DFT results

r²SCAN predicts that Zn₂Ir₂CoFeNb₂ in P4̄m2 has a magnetic moment of 0.00 Bohr magnetons per atom.

r2SCAN+U+rVV10 predicts that VO(SO4)·6H2O in P-1 has a magnetic moment of 0.04 Bohr magnetons per atom.